Simulation summary

amorphous indium zinc oxide (1:1 In:Zn) with one O replaced by N, charge +1, as N bonded to an O, with O bonded to In at 2.17 Å, In at 2.23 Å, In at 2.25 Å, and N bonded to Zn at 1.91 Å, Zn at 1.99 Å, Zn at 2.05 Å
functional: r²SCAN
remark: a learned potential made the glass
O–N distance: 1.571 angstrom
highest local vibrational mode frequency of the defect (harmonic, frozen host): 680 cm^-1
net atomic charge of that O from Bader analysis: -0.93 e
net atomic charge of that N from Bader analysis: -0.89 e

N on O's site in amorphous Ga-Zn oxide (Ga:Zn = 1:1), charge +1, as N bonded to an O, with O bonded to Ga at 1.93 Å, Zn at 2.32 Å, Zn at 2.43 Å, and N bonded to Ga at 1.90 Å, Ga at 1.97 Å, Zn at 2.02 Å
functional: r²SCAN
remark: a learned potential made the glass
O–N distance: 1.538 angstrom
highest local vibrational mode frequency of the defect (harmonic, frozen host): 747 cm^-1
net atomic charge of that O from Bader analysis: -0.88 e
net atomic charge of that N from Bader analysis: -0.92 e

substitutional nitrogen impurity (N_O) in amorphous In-Ga-Zn-O of composition In:Ga:Zn = 3:1:2, charge +1, as N bonded to an O, with O bonded to In at 2.20 Å, Zn at 2.30 Å, and N bonded to Ga at 1.95 Å, Zn at 2.05 Å, In at 2.08 Å
functional: r²SCAN
remark: a learned potential made the glass
O–N distance: 1.499 angstrom
highest local vibrational mode frequency of the defect (harmonic, frozen host): 801 cm^-1
net atomic charge of that O from Bader analysis: -0.86 e
net atomic charge of that N from Bader analysis: -0.87 e

N on O's site in amorphous In-Ga-Zn oxide (In:Ga:Zn = 1:1:4), charge +1, as N bonded to an O, with O bonded to Ga at 1.91 Å, In at 2.22 Å, and N bonded to Zn at 1.92 Å, Zn at 1.99 Å, In at 2.17 Å
functional: r²SCAN
remark: a learned potential made the glass
O–N distance: 1.508 angstrom
highest local vibrational mode frequency of the defect (harmonic, frozen host): 802 cm^-1
net atomic charge of that O from Bader analysis: -0.90 e
net atomic charge of that N from Bader analysis: -0.84 e

one N atom replacing one O atom in a-InGaZnO₄, charge +1, as N bonded to an O, with O bonded to Ga at 1.89 Å, In at 2.23 Å, and N bonded to Ga at 2.00 Å, Zn at 2.09 Å, In at 2.15 Å
functional: r²SCAN
remark: a learned potential made the glass
O–N distance: 1.614 angstrom
highest local vibrational mode frequency of the defect (harmonic, frozen host): 683 cm^-1
net atomic charge of that O from Bader analysis: -0.92 e
net atomic charge of that N from Bader analysis: -0.92 e

substitutional nitrogen impurity (N_O) in amorphous In-Ga-Zn-O of composition In:Ga:Zn = 1:3:2, charge +1, as N bonded to an O, with O bonded to Zn at 1.90 Å, In at 2.28 Å, and N bonded to Ga at 1.91 Å, In at 2.11 Å, In at 2.35 Å
functional: r²SCAN
remark: a learned potential made the glass
O–N distance: 1.528 angstrom
highest local vibrational mode frequency of the defect (harmonic, frozen host): 747 cm^-1
net atomic charge of that O from Bader analysis: -0.89 e
net atomic charge of that N from Bader analysis: -0.89 e

substitutional nitrogen impurity (N_O) in amorphous In-Ga-Zn-O of composition In:Ga:Zn = 2:1:2, charge +1, as N bonded to an O, with O bonded to Zn at 2.00 Å, In at 2.34 Å, and N bonded to Ga at 1.88 Å, Ga at 1.96 Å, Zn at 2.05 Å
functional: r²SCAN
remark: a learned potential made the glass
O–N distance: 1.532 angstrom
highest local vibrational mode frequency of the defect (harmonic, frozen host): 756 cm^-1
net atomic charge of that O from Bader analysis: -0.88 e
net atomic charge of that N from Bader analysis: -0.94 e

substitutional nitrogen impurity (N_O) in amorphous In-Ga-Zn-O of composition In:Ga:Zn = 2:1:3, charge +1, as N bonded to an O, with O bonded to Zn at 2.02 Å, Zn at 2.06 Å, In at 2.43 Å, and N bonded to Ga at 1.98 Å, In at 2.20 Å, In at 2.24 Å
functional: r²SCAN
remark: a learned potential made the glass
O–N distance: 1.542 angstrom
highest local vibrational mode frequency of the defect (harmonic, frozen host): 738 cm^-1
net atomic charge of that O from Bader analysis: -0.91 e
net atomic charge of that N from Bader analysis: -0.89 e

amorphous gallium zinc oxide (1:5 Ga:Zn) with one O replaced by N, charge +1, as N bonded to an O, with O bonded to Zn at 1.99 Å, Zn at 2.14 Å, Zn at 2.22 Å, and N bonded to Zn at 1.91 Å, Ga at 2.00 Å, Zn at 2.02 Å
functional: r²SCAN
remark: a learned potential made the glass
O–N distance: 1.511 angstrom
highest local vibrational mode frequency of the defect (harmonic, frozen host): 777 cm^-1
net atomic charge of that O from Bader analysis: -0.88 e
net atomic charge of that N from Bader analysis: -0.86 e

N on O's site in amorphous In2O3, charge +1, as N bonded to an O, with O bonded to In at 2.12 Å, In at 2.31 Å, In at 2.46 Å, and N bonded to In at 2.18 Å, In at 2.21 Å, In at 2.31 Å
functional: r²SCAN
remark: a learned potential made the glass
O–N distance: 1.525 angstrom
highest local vibrational mode frequency of the defect (harmonic, frozen host): 764 cm^-1
net atomic charge of that O from Bader analysis: -0.90 e
net atomic charge of that N from Bader analysis: -0.85 e

substitutional nitrogen impurity (N_O) in amorphous In-Ga-Zn-O of composition In:Ga:Zn = 1:1:2, charge +1, as N bonded to an O, with O bonded to Zn at 1.97 Å, Zn at 2.02 Å, and N bonded to Zn at 2.05 Å, In at 2.18 Å, In at 2.29 Å
functional: r²SCAN
remark: a learned potential made the glass
O–N distance: 1.528 angstrom
highest local vibrational mode frequency of the defect (harmonic, frozen host): 718 cm^-1
net atomic charge of that O from Bader analysis: -0.88 e
net atomic charge of that N from Bader analysis: -0.83 e

amorphous indium gallium oxide (1:5 In:Ga) with one O replaced by N, charge +1, as N bonded to an O, with O bonded to Ga at 1.85 Å, and N bonded to Ga at 1.93 Å, Ga at 1.93 Å, In at 2.28 Å
functional: r²SCAN
remark: a learned potential made the glass
O–N distance: 1.470 angstrom
highest local vibrational mode frequency of the defect (harmonic, frozen host): 900 cm^-1
net atomic charge of that O from Bader analysis: -0.86 e
net atomic charge of that N from Bader analysis: -0.92 e

amorphous indium gallium oxide (1:1 In:Ga) with one O replaced by N, charge +1, as N bonded to an O, with O bonded to Ga at 1.87 Å, In at 2.46 Å, and N bonded to In at 2.04 Å, In at 2.14 Å, In at 2.20 Å
functional: r²SCAN
remark: a learned potential made the glass
O–N distance: 1.505 angstrom
highest local vibrational mode frequency of the defect (harmonic, frozen host): 840 cm^-1
net atomic charge of that O from Bader analysis: -0.89 e
net atomic charge of that N from Bader analysis: -0.87 e

substitutional nitrogen impurity (N_O) in amorphous In-Ga-Zn-O of composition In:Ga:Zn = 1:2:1, charge +1, as N bonded to an O, with O bonded to Ga at 1.83 Å, Zn at 2.04 Å, and N bonded to Zn at 1.92 Å, Ga at 1.96 Å, In at 2.35 Å
functional: r²SCAN
remark: a learned potential made the glass
O–N distance: 1.547 angstrom
highest local vibrational mode frequency of the defect (harmonic, frozen host): 802 cm^-1
net atomic charge of that O from Bader analysis: -0.92 e
net atomic charge of that N from Bader analysis: -0.90 e